Calculated properties

According to r2SCAN, the S interstitial (S_i) in cubic Pd in Fm-3m (under 1 bar of S2, if no compound forms) (remark: not checked against measurements; run without spin, though r2SCAN would give the crystal moments; beyond the dilute limit, so only a formal value) has a log10 of the equilibrium concentration of dissolved S in atoms per host atom at 100 °C of 0.7 and a log10 of the equilibrium concentration of dissolved S in atoms per host atom at 400 °C of -1.9.

According to RPBE on rescaled r²SCAN geometries, the S interstitial (S_i) in tetragonal AlTi in P4/mmm (under 1 bar each of H2S and H2, if no compound forms) (remark: not checked against measurements; run without spin, though r2SCAN would give the crystal moments) has a log10 of the equilibrium concentration of dissolved S in atoms per host atom at 100 °C of -14.4, a log10 of the equilibrium concentration of dissolved S in atoms per host atom at 400 °C of -9.4 and a log10 of the equilibrium concentration of dissolved S in atoms per host atom at 800 °C of -7.0.

At the RPBE on rescaled r²SCAN geometries level, the S interstitial (S_i) in cubic AlIr in Pm-3m (under 1 bar of S2, if no compound forms) (remark: not checked against measurements; the real crystal is probably full of vacancies, unlike this ideal one; the small cell strains the interstitial, raising its energy) shows a log10 of the equilibrium concentration of dissolved S in atoms per host atom at 100 °C of -81.7, a log10 of the equilibrium concentration of dissolved S in atoms per host atom at 400 °C of -47.3 and a log10 of the equilibrium concentration of dissolved S in atoms per host atom at 800 °C of -31.2.

According to r²SCAN+rVV10 on rescaled r²SCAN geometries, the S interstitial (S_i) in cubic Ir in Fm-3m (under 1 bar each of H2S and H2, if no compound forms) (remark: not checked against measurements; the small cell strains the interstitial, raising its energy) has a log10 of the equilibrium concentration of dissolved S in atoms per host atom at 100 °C of -73.0, a log10 of the equilibrium concentration of dissolved S in atoms per host atom at 400 °C of -41.9 and a log10 of the equilibrium concentration of dissolved S in atoms per host atom at 800 °C of -27.3.

At the PBEsol on rescaled r²SCAN geometries level, the bound vacancy–sulfur pair in cubic Rh in Fm-3m (vacancies in equilibrium, under 1 bar each of H2S and H2, if no compound forms) (remark: not checked against measurements) shows a log10 of the equilibrium concentration of dissolved S in atoms per host atom at 100 °C of -16.5, a log10 of the equilibrium concentration of dissolved S in atoms per host atom at 400 °C of -9.7 and a log10 of the equilibrium concentration of dissolved S in atoms per host atom at 800 °C of -6.3.

According to r²SCAN+rVV10 on rescaled r²SCAN geometries, the S interstitial (S_i) in orthorhombic TiSi2 in Fddd (S takes a site of Si and pushes that atom out, under 1 bar of S2, if no compound forms) (remark: not checked against measurements) has a log10 of the equilibrium concentration of dissolved S in atoms per host atom at 100 °C of -25.2, a log10 of the equilibrium concentration of dissolved S in atoms per host atom at 400 °C of -16.1 and a log10 of the equilibrium concentration of dissolved S in atoms per host atom at 800 °C of -11.8.

At the r²SCAN+rVV10 on rescaled r²SCAN geometries level, the S interstitial (S_i) in cubic Mo in Im-3m (under 1 bar each of H2S and H2, if no compound forms) (remark: not checked against measurements) shows a log10 of the equilibrium concentration of dissolved S in atoms per host atom at 100 °C of -57.1, a log10 of the equilibrium concentration of dissolved S in atoms per host atom at 400 °C of -32.8 and a log10 of the equilibrium concentration of dissolved S in atoms per host atom at 800 °C of -21.4.

According to r²SCAN+rVV10 on rescaled r²SCAN geometries, the S interstitial (S_i) in cubic RuSi in Pm-3m (under 1 bar of S2, if no compound forms) (remark: not checked against measurements; the small cell strains the interstitial, raising its energy) has a log10 of the equilibrium concentration of dissolved S in atoms per host atom at 100 °C of -86.2, a log10 of the equilibrium concentration of dissolved S in atoms per host atom at 400 °C of -49.8 and a log10 of the equilibrium concentration of dissolved S in atoms per host atom at 800 °C of -32.8.

At the r2SCAN level, S trapped at a vacancy in Cu in Fm-3m (vacancies in equilibrium, under 1 bar each of H2S and H2, if no compound forms) (remark: not checked against measurements) shows a log10 of the equilibrium concentration of dissolved S in atoms per host atom at 100 °C of -12.9, a log10 of the equilibrium concentration of dissolved S in atoms per host atom at 400 °C of -7.7 and a log10 of the equilibrium concentration of dissolved S in atoms per host atom at 800 °C of -5.2.

At the RPBE on rescaled r²SCAN geometries level, interstitial S in NiSi in Pnma (S takes a site of Ni and pushes that atom out, under 1 bar of S2, if no compound forms) (remark: not checked against measurements) shows a log10 of the equilibrium concentration of dissolved S in atoms per host atom at 100 °C of -44.8, a log10 of the equilibrium concentration of dissolved S in atoms per host atom at 400 °C of -27.1 and a log10 of the equilibrium concentration of dissolved S in atoms per host atom at 800 °C of -18.9.

According to r²SCAN+rVV10 on rescaled r²SCAN geometries, interstitial S in Al3Sc in Pm-3m (under 1 bar of S2, if no compound forms) (remark: not checked against measurements) has a log10 of the equilibrium concentration of dissolved S in atoms per host atom at 100 °C of -22.3, a log10 of the equilibrium concentration of dissolved S in atoms per host atom at 400 °C of -14.2 and a log10 of the equilibrium concentration of dissolved S in atoms per host atom at 800 °C of -10.3.

According to RPBE on rescaled r²SCAN geometries, interstitial S in CuAl2 in I4/mcm (under 1 bar each of H2S and H2, if no compound forms) (remark: not checked against measurements) has a log10 of the equilibrium concentration of dissolved S in atoms per host atom at 100 °C of -12.5, a log10 of the equilibrium concentration of dissolved S in atoms per host atom at 400 °C of -8.3 and a log10 of the equilibrium concentration of dissolved S in atoms per host atom at 800 °C of -6.2.